DFT results

LuSc4N5 (I4/m) was studied in PBEsol, where its E_form equals -2.0 eV/atom.